First-principles data

| crystal | system | theory | remark | result |
|---|---|---|---|---|
| α-cristobalite SiO₂(101) surface with a single-silanol density of 4.9 nm⁻² | reaction O-SiH3* + H2O2 → O-SiH2(OH)* + H2O (oxidant's insertion; following O-H* + SiH3(NiPr2) → O-SiH3* + HNiPr2; the grafted Si is bonded to one O of the surface), 1.63 nm² supercell | transition-state theory on ωB97M-V//r2SCAN+rVV10 | not checked against measurements | log10 of the reaction rate per free site in s⁻¹ from the gas at 1 Torr and 100 °C -10.2; log10 of the reaction rate per free site in s⁻¹ from the gas at 1 Torr and 200 °C -8.0; log10 of the reaction rate per free site in s⁻¹ from the gas at 1 Torr and 300 °C -6.5; log10 of the reaction rate per free site in s⁻¹ from the gas at 1 Torr and 400 °C -5.5; decadic logarithm of the kinetic constant in 1/s for an intermediate crossing the barrier at 100 °C -8.4; decadic logarithm of the kinetic constant in 1/s for an intermediate crossing the barrier at 200 °C -4.2 |
| Si(100)-(2×1) slab fully H-capped at the dimers, one H per dimer atom | etch step (*Si)SiCl3 + HCl(g) → *SiH + SiCl4(g) (HCl breaking the last Si-Si back bond; once the site has reacted with 2 HCl), 1.18 nm² supercell | transition-state theory on RPBE//r2SCAN+rVV10 | r2SCAN+rVV10 missed its lab check on barriers; a lower path may exist; other bonds change too | log10 of the reaction rate per free site (s⁻¹) from the gas at 1 Torr and 25 °C -40.3; log10 of the reaction rate per free site (s⁻¹) from the gas at 1 Torr and 250 °C -21.8; log10 of the reaction rate per free site (s⁻¹) from the gas at 1 Torr and 600 °C -11.7 |